Calculated properties

formula & space group & method & ion-clamped dielectric constant & frequency of the softest optical mode at the Brillouin-zone center [cm^-1] & phonon ω$_{max}$ [cm^-1] \\
\hline
LuCuTeSe & P3m1 & r2SCAN & 9.34 & 67 & 212 \\